Calculated properties

Task: estimate the B2GP-PLYP-D3(BJ)//ωB97X-D3(BJ) result for gaseous GaH2I (name: dihydridoiodogallium).
Answer: ionisation energy (vertical) 9.56 eV

Q: What does B2GP-PLYP-D3(BJ)//ωB97X-D3(BJ) give for gaseous MnI (name: manganese monoiodide) (remark: not checked against measurements)?
A: The ionisation energy (vertical) is 7.59 eV, the adiabatic ionisation energy is 7.55 eV and the adiabatic EA is 1.55 eV.

Task: estimate the PBE0-D3(BJ)//ωB97X-D3(BJ) result for gaseous MoCp(allyl) (name: (allyl)(cyclopentadienyl)molybdenum) (remark: not checked against measurements; a ground state's spin is unsure).
Answer: ionisation energy (vertical) 6.51 eV, adiabatic ionisation energy 5.94 eV, vertical first electron affinity 0.44 eV, adiabatic EA 0.73 eV and vertical electron detachment energy of the anion 0.85 eV

Task: estimate the B2GP-PLYP-D3(BJ)//ωB97X-D3(BJ) result for gaseous ZrCl4(PH3) (name: tetrachloro(phosphine)zirconium) (remark: not checked against measurements).
Answer: ionisation energy (vertical) 10.40 eV, adiabatic ionisation energy 9.65 eV, vertical first electron affinity 0.93 eV, adiabatic EA 1.41 eV and vertical electron detachment energy of the anion 1.82 eV

Q: What does r2SCAN-D4//ωB97X-D3(BJ) give for gaseous SiCl2(OiPr) (name: dichloro(isopropoxo)silicon) (remark: not checked against measurements)?
A: The ionisation energy (vertical) is 8.38 eV, the adiabatic ionisation energy is 7.15 eV, the vertical first electron affinity is 1.12 eV, the adiabatic EA is 2.33 eV and the vertical electron detachment energy of the anion is 3.27 eV.

Q: What does ωB97M-V//ωB97X-D3(BJ) give for gaseous Ag(PH3) (name: (phosphine)silver) (remark: not checked against measurements)?
A: The ionisation energy (vertical) is 5.70 eV, the adiabatic ionisation energy is 5.66 eV, the vertical first electron affinity is 0.43 eV, the adiabatic electron affinity for forming the anion as weakly bound fragments is 1.06 eV and the anion VDE (anion is a weakly bound complex of fragments) is 1.19 eV.

Task: estimate the ωB97M-V//ωB97X-D3(BJ) result for gaseous Ru(allyl)Cl(CO)2 (name: (allyl)dicarbonylchlororuthenium) (remark: not checked against measurements).
Answer: ionisation energy (vertical) 8.85 eV, adiabatic ionisation energy 8.17 eV, vertical first electron affinity 1.53 eV, adiabatic EA 1.96 eV and vertical electron detachment energy of the anion 2.42 eV

Q: What does CCSD(T)//ωB97X-D3(BJ) give for gaseous BeCl2 (name: beryllium dichloride) (remark: not checked against measurements)?
A: The ionisation energy (vertical) is 12.37 eV, the adiabatic ionisation energy is 12.23 eV, the adiabatic EA is 0.24 eV and the vertical electron detachment energy of the anion is 1.31 eV.

Q: What does B2GP-PLYP-D3(BJ)//ωB97X-D3(BJ) give for gaseous MoO2(NMe2)2 (name: bis(dimethylamido)dioxomolybdenum) (remark: not checked against measurements; spin-contaminated)?
A: The ionisation energy (vertical) is 8.30 eV and the adiabatic ionisation energy is 8.02 eV.

Q: What does PBE0-D3(BJ)//ωB97X-D3(BJ) give for gaseous SiH(OEt)3 (name: triethoxysilane) (remark: not checked against measurements)?
A: The ionisation energy (vertical) is 9.77 eV and the adiabatic ionisation energy is 9.25 eV.

Task: estimate the r2SCAN-D4//ωB97X-D3(BJ) result for gaseous Cr(PF3)3 (name: tris(trifluorophosphine)chromium) (remark: not checked against measurements; a ground state's spin is unsure).
Answer: ionisation energy (vertical) 7.33 eV, adiabatic ionisation energy 6.33 eV, vertical first electron affinity 1.60 eV, adiabatic EA 2.02 eV and vertical electron detachment energy of the anion 2.35 eV

Task: estimate the CCSD(T)//ωB97X-D3(BJ) result for gaseous IrMeCl3 (name: trichloro(methyl)iridium) (remark: not checked against measurements).
Answer: ionisation energy (vertical) 9.30 eV, adiabatic ionisation energy 8.83 eV and vertical first electron affinity 3.06 eV

Task: estimate the PBE0-D3(BJ)//ωB97X-D3(BJ) result for gaseous Y(tBu)Cl2 (name: (tert-butyl)dichloroyttrium) (remark: not checked against measurements).
Answer: ionisation energy (vertical) 7.92 eV, adiabatic ionisation energy 7.13 eV, vertical first electron affinity 0.77 eV, adiabatic EA 1.14 eV and vertical electron detachment energy of the anion 1.29 eV

Task: estimate the B2GP-PLYP-D3(BJ)//ωB97X-D3(BJ) result for gaseous RuI2(CO)4 (name: tetracarbonyldiiodoruthenium) (remark: not checked against measurements).
Answer: ionisation energy (vertical) 8.46 eV, AIE (cation rearranges) 8.07 eV and adiabatic electron affinity for forming the anion as weakly bound fragments 1.74 eV

Q: What does r2SCAN-D4//ωB97X-D3(BJ) give for gaseous WO(NMe2) (name: (dimethylamido)oxotungsten) (remark: not checked against measurements)?
A: The ionisation energy (vertical) is 7.55 eV and the vertical first electron affinity is 0.83 eV.

Q: What does r2SCAN-D4//ωB97X-D3(BJ) give for gaseous Al(iBu)3 (name: triisobutylaluminium (TIBA)) (remark: this method's mean absolute error is over its lab check's limit)?
A: The ionisation energy (vertical) is 8.20 eV.

Q: What does r2SCAN-D4//ωB97X-D3(BJ) give for gaseous TiF4(NMe3) (name: tetrafluoro(trimethylamine)titanium) (remark: not checked against measurements)?
A: The ionisation energy (vertical) is 10.19 eV, the adiabatic IE to a weakly bound cationic complex of fragments is 8.26 eV, the vertical first electron affinity is 0.28 eV, the adiabatic EA is 0.64 eV and the vertical electron detachment energy of the anion is 1.34 eV.

Task: estimate the B2GP-PLYP-D3(BJ)//ωB97X-D3(BJ) result for gaseous TeO(OH)2 (name: dihydroxooxotellurium) (remark: not checked against measurements).
Answer: ionisation energy (vertical) 10.59 eV, adiabatic ionisation energy 10.10 eV, adiabatic EA 1.16 eV and vertical electron detachment energy of the anion 2.60 eV

Task: estimate the CCSD(T)//ωB97X-D3(BJ) result for gaseous HfCl(OMe)2 (name: chlorodimethoxohafnium) (remark: not checked against measurements).
Answer: ionisation energy (vertical) 6.75 eV, adiabatic ionisation energy 6.52 eV, vertical first electron affinity 0.69 eV, adiabatic EA 0.75 eV and vertical electron detachment energy of the anion 0.80 eV

Q: What does r2SCAN-D4//ωB97X-D3(BJ) give for gaseous GeCl(NH2)3 (name: triaminochlorogermane) (remark: not checked against measurements)?
A: The ionisation energy (vertical) is 9.24 eV, the adiabatic ionisation energy is 8.61 eV, the adiabatic EA is 0.23 eV and the vertical electron detachment energy of the anion is 2.24 eV.

Task: estimate the PBE0-D3(BJ)//ωB97X-D3(BJ) result for gaseous W(NtBu)(NMe2)2 (name: (tert-butylimido)bis(dimethylamido)tungsten) (remark: not checked against measurements).
Answer: ionisation energy (vertical) 5.54 eV, adiabatic ionisation energy 5.52 eV, adiabatic EA 0.25 eV and vertical electron detachment energy of the anion 0.65 eV

Q: What does r2SCAN-D4//ωB97X-D3(BJ) give for gaseous MoO2Et (name: ethyldioxomolybdenum) (remark: not checked against measurements)?
A: The ionisation energy (vertical) is 8.28 eV, the adiabatic ionisation energy is 8.18 eV, the vertical first electron affinity is 1.06 eV, the adiabatic EA with rearrangement of the anion is 2.60 eV and the vertical detachment energy of the rearranged anion is 3.24 eV.

Task: estimate the CCSD(T)//ωB97X-D3(BJ) result for gaseous IF3 (name: iodine trifluoride) (remark: not checked against measurements).
Answer: ionisation energy (vertical) 11.27 eV, adiabatic ionisation energy 11.10 eV, vertical first electron affinity 1.26 eV, adiabatic EA 2.48 eV and vertical electron detachment energy of the anion 3.76 eV

Q: What does CCSD(T)//ωB97X-D3(BJ) give for gaseous SiBr(OMe) (name: bromo(methoxo)silicon) (remark: not checked against measurements)?
A: The ionisation energy (vertical) is 9.54 eV, the adiabatic ionisation energy is 9.00 eV, the vertical first electron affinity is 0.19 eV, the adiabatic EA is 0.59 eV and the vertical electron detachment energy of the anion is 1.05 eV.